MoSi2 (molybdenum disilicide) [Fm-3m] by r²SCAN -> density of states within about 0.2 eV of the Fermi level 0.736 states/eV per atom, mean Fermi velocity 4.588 10⁵ m/s